Compound  Symmetry  Functional  Total spin magnetic moment with spin-orbit coupling [μB per formula unit]
Ba4AuGa  C2/c  r²SCAN  0.23